Simulation summary

crystal & system & theory & remark & min. In-O bond distance [Å] & maximum bond distance r$_{max}$(In–O) [Å] \\
\hline
hydroxylated (111) surface of bixbyite-type In$_{2}$O$_{3}$ with a bridging OH coverage of 3.4 nm⁻² & surface In atom (bonded to 5 O; 1.3 Å below the adsorbate-free surface's top heavy atom) beside the adsorbed product of the step O-H* + ZrCp(NMe2)3 → O-Zr(C5H5)(NMe2)2* + HNMe2, adsorption density 0.56 nm⁻² & r2SCAN+rVV10 & the product may have lower forms & 2.13 & 2.28 \\